A surface Pt atom (bonded to H and 9 Pt; level with the adsorbate-free surface's top heavy atom; one of 5 alike) beside reacted SiH4 (split into SiH (on Pt) and 3 × H (on Pt)) on clean Pt(111) surface (surface concentration Γ = 0.94 nm⁻²) was studied in RPBE ΔSCF on r2SCAN+rVV10 geometries (remark: its lab check passed, but had no case like this; other products may be lower), where its EB(Pt 4f7/2) (EF = 0, calibrated to one experimental line) equals 70.90 eV and its ΔEB(Pt 4f7/2) relative to the substrate line equals -0.16 eV.